First-principles data

Compound	Symmetry	Case	Method	Result
Al₃Co₄Zn	P4/mmm	fixed Co₄ZnGa₃ cell	HSE06	D(E) averaged from about 0.2 eV below to about 0.2 eV above EF 0.181 states/eV per atom; G_VRH 129.7 GPa; Young's modulus (Voigt–Reuss–Hill average) 312.0 GPa; elastic modulus C11 323.8 GPa; elastic modulus C12 101.5 GPa; elastic modulus C13 102.4 GPa
ReTa₄	I4/m	under 5 GPa	GGA-PBEsol	D(E) averaged from about 0.2 eV below to about 0.2 eV above EF 0.774 states/eV per atom
PdV₅	C2/m	-	GGA-PBEsol	D(E) averaged from about 0.2 eV below to about 0.2 eV above EF 0.910 states/eV per atom; G_VRH 72.18 GPa; Young's modulus (Voigt–Reuss–Hill average) 194.2 GPa; Poisson's ratio (Voigt–Reuss–Hill average) 0.345; polycrystalline longitudinal elastic wave velocity vl 6.337 km/s; transverse sound velocity vt of the polycrystalline aggregate 3.083 km/s
Nb	-	+5.4% shear deformation between [110] and [001]	r²SCAN	D(E) averaged from about 0.2 eV below to about 0.2 eV above EF 1.470 states/eV per atom; average Fermi velocity 5.724 10⁵ m/s
Ag₂S₅Sb₂Se	Cm	under 3 GPa	r²SCAN	D(E) averaged from about 0.2 eV below to about 0.2 eV above EF 0.487 states/eV per atom
BaPdS2O	Cmcm	-	HSE06	D(E) averaged from about 0.2 eV below to about 0.2 eV above EF 0.318 states/eV per atom
AlRu₄	I4/m	-	AM05	D(E) averaged from about 0.2 eV below to about 0.2 eV above EF 1.221 states/eV per atom
NiY₂Zn₃	Pmm2	-	GGA-PBEsol	D(E) averaged from about 0.2 eV below to about 0.2 eV above EF 0.806 states/eV per atom
1T-NbSe2	P-3m1	+2.4% uniaxial strain along [11-20], other dimensions held	optB88-vdW	D(E) averaged from about 0.2 eV below to about 0.2 eV above EF 0.679 states/eV per atom; average Fermi velocity 3.997 10⁵ m/s; energy difference ΔE with respect to the unstrained lattice 4.989 meV per atom; axial stress under uniaxial loading (tensile positive) 2.718 GPa
Al₄CoCu₄Ni	Cm	under 1.5 GPa	r²SCAN	D(E) averaged from about 0.2 eV below to about 0.2 eV above EF 0.507 states/eV per atom
MoRh	P4/mmm	(001) plane strained biaxially by -2.4%, remaining dimensions unchanged	OFR2	D(E) averaged from about 0.2 eV below to about 0.2 eV above EF 0.505 states/eV per atom; average Fermi velocity 7.609 10⁵ m/s; energy difference ΔE with respect to the unstrained lattice 38.83 meV per atom; avg. in-plane stress (+ = tension) -18.37 GPa
GaNiRhZn	F4̄3m	(110) plane strained biaxially by +3.6%, remaining dimensions unchanged	HSE06	D(E) averaged from about 0.2 eV below to about 0.2 eV above EF 0.352 states/eV per atom; average Fermi velocity 6.026 10⁵ m/s; energy difference ΔE with respect to the unstrained lattice 36.84 meV per atom; avg. in-plane stress (+ = tension) 11.56 GPa